First-principles data

formula	symmetry	case	theory	remark	result
Al<sub>2</sub>Cu	I4/mcm	C16 structure, in tension along [110], other stresses relaxed	DFT-r2SCAN	the structure may change to another form before the highest stress; past the first instability in r2SCAN	strain energy (at 27.5% tensile strain) 255.2 meV/atom
Si	Fd-3m	ordered Se-for-Si substitution (1 per 16 Si sites), neutral Si15Se cell of symmetry R3m, in shear on (111) along [11-2], other stresses relaxed	DFT-r2SCAN	the cell distorts with no load, and only one orientation of that was followed; a metastable form, as the cell has a lower one with no load	strain energy (at 11.8% shear strain) 33.0 meV/atom
AlN	P63mc	ordered alloy with O on 1 of 8 N sites, wurtzite structure, neutral Al8N7O cell of symmetry P1, in tension along [0001], other stresses relaxed	DFT-r2SCAN	the cell distorts with no load, and only one orientation of that was followed; a metastable form, as the cell has a lower one with no load	strain energy (at 1% tensile strain) 1.1 meV/atom; strain energy (at 2.5% tensile strain) 6.9 meV/atom; strain energy (at 5% tensile strain) 27.8 meV/atom; strain energy (at 7.5% tensile strain) 61.7 meV/atom; strain energy (at 10% tensile strain) 107.1 meV/atom; strain energy (at 12.5% tensile strain) 161.0 meV/atom
Ag3Sn	Pmmn	D0a structure, axes b < c < a, in shear on (001) along [010], other stresses relaxed	DFT-r2SCAN	-	strain energy (at 1.4% shear strain) 0.4 meV/atom; strain energy (at 3.5% shear strain) 2.2 meV/atom; strain energy (at 7% shear strain) 8.3 meV/atom; strain energy (at 8.8% shear strain) 12.6 meV/atom; strain energy (at 10.5% shear strain) 17.3 meV/atom; strain energy (at 12.2% shear strain) 22.2 meV/atom
BN	P6<sub>3</sub>mc	wurtzite structure, in tension along [2-1-10], other stresses relaxed	DFT-r2SCAN	past the first instability in r2SCAN	strain energy (at 17.5% tensile strain) 355.1 meV/atom; strain energy (at 20% tensile strain) 436.2 meV/atom; strain energy (at 22.5% tensile strain) 518.8 meV/atom; strain energy (at 25% tensile strain) 601.2 meV/atom; strain energy (at 27.5% tensile strain) 682.1 meV/atom
AlAs	F-43m	in tension along [210], other stresses relaxed	DFT-r2SCAN	-	strain energy (at 30% tensile strain) 443.0 meV/atom
Pt<sub>2</sub>Si	I4/mmm	in tension along [100], other stresses relaxed	DFT-r2SCAN	-	strain energy (at 1% tensile strain) 0.7 meV/atom; strain energy (at 2.5% tensile strain) 4.6 meV/atom; strain energy (at 5% tensile strain) 18.2 meV/atom; strain energy (at 7.5% tensile strain) 40.3 meV/atom; strain energy (at 8.8% tensile strain) 54.4 meV/atom; strain energy (at 9.4% tensile strain) 62.2 meV/atom
Fe	Im-3m	in tension along [110], other stresses relaxed	DFT-PBEsol	-	strain energy (at 1% tensile strain) 1.0 meV/atom; strain energy (at 2.5% tensile strain) 6.1 meV/atom; strain energy (at 5% tensile strain) 23.1 meV/atom; strain energy (at 7.5% tensile strain) 48.9 meV/atom; strain energy (at 10% tensile strain) 82.8 meV/atom; strain energy (at 12.5% tensile strain) 123.9 meV/atom
AlTi	P4/mmm	L10 structure, in uniaxial strain normal to (001), lateral lattice held	DFT-r2SCAN	run without spin, though a magnetic state lies lower at the highest stress; past the first instability in r2SCAN	strain energy (at 6% tensile strain) 31.5 meV/atom; strain energy (at 9% tensile strain) 67.9 meV/atom; strain energy (at 12% tensile strain) 115.5 meV/atom; strain energy (at 15% tensile strain) 172.3 meV/atom; strain energy (at 18% tensile strain) 236.7 meV/atom; strain energy (at 21% tensile strain) 307.8 meV/atom
GaSb	F-43m	in hydrostatic tension	DFT-r2SCAN	-	strain energy (at 12% mean linear strain) 404.3 meV/atom; strain energy (at 14% mean linear strain) 514.5 meV/atom; strain energy (at 16% mean linear strain) 629.1 meV/atom; strain energy (at 18% mean linear strain) 746.1 meV/atom
RhSi	P2<sub>1</sub>3	B20 structure, in shear on (001) along [010], other stresses relaxed	DFT-r2SCAN	-	strain energy (at 1.4% shear strain) 0.8 meV/atom; strain energy (at 3.5% shear strain) 5.0 meV/atom; strain energy (at 7% shear strain) 19.7 meV/atom; strain energy (at 10.5% shear strain) 42.9 meV/atom; strain energy (at 12.2% shear strain) 57.1 meV/atom; strain energy (at 14% shear strain) 72.5 meV/atom